Computed values

crystal  space group  case  method  remark  result
Cu3K2CsSb2  No. 166  -  r²SCAN-L  -  calculated widest band gap in the vicinity of the Fermi level 1.223 eV; calculated gap between the highest occupied and lowest unoccupied levels 1.223 eV
omega-phase titanium  -  (10-11) surface, 6.8-Å-thick slab  r2SCAN meta-GGA  -  avg. NN distance r_NN 2.659 angstrom; extent of the slab's atomic coordinates along the surface normal 5.342 angstrom; smallest interatomic separation 2.629 angstrom
Mg2Cu4SiGeSe4S4  No. 38  -  SCAN  doubtful: it includes the strain energy of another functional's geometry  E_form -0.68 eV/atom
InAlPt2Pd4  No. 139  -  SCAN+rVV10  -  average volume per atom 14.9 Å^3/atom
AlIn4AgTe8  No. 111  Bi_Te (next to 1 Ag and 2 In), site fraction 1/16  PET-OMat-S (machine-learned potential)  -  substitution energy 0.98 eV
TiAlSiN  No. 186  (10-10) surface, 4.9-Å-thick slab  DFT (PBEsol)  doubtful: a label or description may not fit the structure that was computed  calculated electronic band gap 0.16 eV
GaAl7N4P4  No. 1  -  PET-MAD-S 1.6 (machine-learned potential)  -  E_form -0.85 eV/atom
TiMn2S4  No. 8  (0 1 0) surface, 4.8-Å-thick slab  DFT (PBEsol)  -  calculated electronic band gap 0.00 eV
UFe2P2  I4/mmm  -  TM  -  spin polarization P close to the Fermi level 24.90 %; largest atomic spin magnetic moment 1.074 μ_B
W7MoN8  P2  neutral W vacancy (site 3 of 4), 32-atom cell  HSE06 hybrid DFT  -  N(E) within ~0.4 eV of E_F 0.359 states/eV per atom
Y3C2  No. 164  (11-20) surface, 7.2-Å-thick slab  SG4  -  electron affinity (EA) 2.18 eV
InZrSeS  No. 160  (11-20) surface, 5.4-Å-thick slab  r²SCAN+SOC  -  N(E) within ~0.2 eV of E_F 0.265 states/eV per atom
copper disulfide  No. 166  (11-20) surface, 12.7-Å-thick slab  HISS  doubtful: it includes the strain energy of another functional's geometry  γ_surf 0.42 J/m2
La3Au3AsP2H3  R3  -  PET-OMat-S+D3(BJ) (machine-learned potential)  -  polycrystalline transverse sound velocity 2.306 km/s; elastic-constant Debye temperature T_D 294.4 K
W2Zr2C3  No. 166  -  PET-OMat-S (machine-learned potential)  without LO-TO splitting  maximum zone-center phonon frequency (no LO-TO splitting) 654 1/cm
Zn4Cu4Hf  No. 139  -  PET-MAD-S 1.6 (machine-learned potential)  doubtful: it relaxed to a cell whose proportions differ from the given one's by over 8%  Hill-averaged shear modulus G_H 38.63 GPa; VRH-averaged elastic modulus E 104.0 GPa; elastic stiffness coefficient c11 158.4 GPa; elastic stiffness coefficient c12 69.42 GPa; elastic stiffness coefficient c13 107.5 GPa; elastic stiffness coefficient c33 138.2 GPa
Hf2CBi  No. 194  (11-20) surface, 6.8-Å-thick slab  HSE06 hybrid DFT  doubtful: it includes the strain energy of another functional's geometry  γ_surf 1.69 J/m2
ZnCd2S2Se  No. 146  v_S× (next to 2 Cd and 2 Zn), supercell of 48 atoms  r2SCAN meta-GGA  -  mean outward NN displacement Δr around the defect 0.029 angstrom; maximum displacement of a host atom from its unrelaxed position 0.706 angstrom
diyttrium carbide  No. 227  (0 0 1) surface, 7.7-Å-thick slab  r2SCAN meta-GGA  -  γ_surf 0.92 J/m2
CaCuZnAl  R3m  neutral Ca-on-Al antisite, 32-atom cell, from the pure elements  HSE06 hybrid DFT  doubtful: it includes the strain energy of another functional's geometry  ΔE_f 2.10 eV
VW  Pm-3m  Zr substituting for V, 1 in 16  r2SCAN meta-GGA  -  N(E) within ~0.4 eV of E_F 0.904 states/eV per atom
HfO2  Pca21  (110) surface, 10.9 Å film  HLE16  -  ionization potential 7.26 eV
Sn4S2OSe3Te2  No. 6  -  DFT (PBEsol)  -  N(E) within ~0.4 eV of E_F 0.247 states/eV per atom
lanthanum orthoantimonate  No. 15  (0 0 1) surface, 6.1-Å-thick slab  SevenNet-0 (machine-learned potential)  -  γ_surf 0.94 J/m2